First-principles data

GeAsSe (space group Pnna), point defect Cl_Se
functional: r²SCAN+rVV10
nearest-neighbor Cl-Ge distance (charge state +1): 2.34 Å
displacement of Cl from the lattice site in charge state +1: 0.24 Å
nearest-neighbor Cl-Ge distance (charge state 0): 2.30 Å
displacement of Cl from the lattice site in charge state 0: 0.46 Å
nearest-neighbor Cl-Ge distance (charge state -1): 2.20 Å
displacement of Cl from the lattice site in charge state -1: 0.14 Å